DFT results

compound; symmetry; functional; result
Sc3InN2; P63/mmc; r2SCAN; bulk modulus 130 GPa
AgCu2PSe4; P-42m; HSE06; net moment 0.00 μB per atom